DFT results

We ran harmonic transition-state theory on optB88-vdW//rev-vdW-DF2 on the reaction Ta(HCl)N* → TaN* + HCl* on N-terminated ε-TaN(10-11) (remark: the same calculation in rev-vdW-DF2 missed its lab check on barriers; freeing the products takes more than this barrier; only an estimate, as no saddle converged; a reactant or product has no intact minimum) and found that its log10 of the forward rate coefficient in s⁻¹ at 200 °C is 12.1, its log10 of the forward rate coefficient in s⁻¹ at 300 °C is 12.3 and its log10 of the forward rate coefficient in s⁻¹ at 400 °C is 12.4.
We ran r²SCAN ΔSCF on r²SCAN+rVV10 geometries on a C atom (in CH3Zn; bonded to 3 H and Zn) of reacted ZnMe2 (split into CH3Zn (on Ir) and CH3 (on Ir)) on bare Ir(111) (coverage 0.98 per nm²) (remark: not checked against measurements; other products may be lower) and found that its initial-state part of the C 1s shift (relative to C bonded to 3 H and Zn in gaseous ZnMe2, after adding the adsorbate-free surface's work function) is 0.72 eV.
We ran optB88-vdW on rev-vdW-DF2 geometries on an ordered monolayer of the thiol C6H6S (R-SH → RS* + ½ H2, R = phenyl) on pristine TiN(100) (2-molecule cell, 3.2 molecules/nm²) (remark: not checked against measurements; noisy by about 0.05 eV) and found that its work function of the bare surface is 3.19 eV.
When a bilayer of H-MoSTe (S-Mo-Te from the bottom) on WSe2 in AbA BcB stacking (stacking listed bottom to top, anions in uppercase, layers strained to a common in-plane lattice constant) is calculated with r²SCAN+rVV10 (remark: not checked against measurements), the valence-band maximum (VBM) at Γ vs. vacuum above the slab is -3.820 eV, the contribution of layer 1 from the bottom to the valence band maximum is 61 %, the contribution of layer 2 from the bottom to the valence band maximum is 39 %, the K-point conduction-band minimum (CBM) measured from the upper-surface vacuum level is -3.330 eV, the CBM weight on layer 1 from the bottom is 0.00 % and the CBM weight on layer 2 from the bottom is 100 %.
When the initial uptake of HfCl4 after the inhibitor methanesulfonic acid (100 Pa; a layer with a one-molecule gap in each cell wherever it stays) on bare Cu(111) versus amorphous SiO2 with 4.1 OH per nm² (precursor at 10 Pa) is calculated with transition-state theory on rev-vdW-DF2//r²SCAN+rVV10 (no better than guessing on published processes) (remark: this method missed its lab check on sticking probabilities; first steps on ideal surfaces, not a film's selectivity; one patch of a glass that a learned potential made; the slab has a lower form; this approach missed its lab check on selectivity; uptake on Cu(111) is rough; uptake on SiO2 may be too low), the lg of the substrate-to-substrate uptake rate ratio, Cu(111) divided by SiO2, T = 150 °C is 3.5.
When a C atom (bonded to 2 O and C) of intact adsorbed acetic acid on clean NiAl(110) surface (areal coverage of 1.08 per square nanometer) is calculated with r²SCAN ΔSCF on r²SCAN+rVV10 geometries (remark: not checked against measurements; at best metastable, as a reacted form is lower), the C 1s binding energy shift with respect to C bound to 2 O and another C in gaseous AcOH (adsorbate-free surface's work function added) is -2.58 eV, the initial-state contribution to the C 1s core-level shift relative to C bonded to 2 O and C in gas-phase AcOH (work function of the adsorbate-free surface added) is 2.10 eV and the core-hole screening contribution to the C 1s XPS shift from C coordinated to 2 O and C in AcOH vapor with the pre-adsorption surface work function added is -4.68 eV.
When the reaction O-H* + Hf(NMe2)4 → O-Hf(NMe2)3* + HNMe2 (Hf(NMe2)4 = tetrakis(dimethylamido)hafnium) at a full inhibitor layer of butyl(dimethylamino)dimethylsilane (bound by SiMe2(nBu)(NMe2) + H* → SiC6H15* + C2H7N; 2.1 per nm²) on amorphous SiO2 with 4.1 OH per nm² (1.45 nm² cell, gas at 10 Pa) is calculated with transition-state theory on ωB97M-V//r²SCAN+rVV10 (remark: not checked against measurements; from a constrained structure, not a true saddle; one patch of a glass that a learned potential made; the slab has a lower form; the true top may be higher; with estimated vibrations), the activation energy for reaction out of the adsorbed state from the Arrhenius equation at 250 °C is 0.80 eV, the log10 of the forward rate constant from the adsorbed state (s⁻¹) at 250 °C is 2.2, the log10 of the rate constant of the reverse reaction in s⁻¹ at 250 °C is 0.3 and the log10 of the reactive sticking probability at 250 °C is -9.2.
When the perovskite phase of SrTiO3 ((110) film at -2% biaxial strain, space group Imm2) is calculated with r²SCAN+rVV10 (remark: not checked against measurements), the mean bond distance around Sr is 2.702 Å, the length of the shortest bond to any strontium atom is 2.565 Å, the CN_eff(Sr) is 11.3, the largest deviation of Sr from its ideal lattice site is 0.02 Å, the mean bond distance around Ti is 1.938 Å and the length of the shortest bond to any titanium atom is 1.920 Å.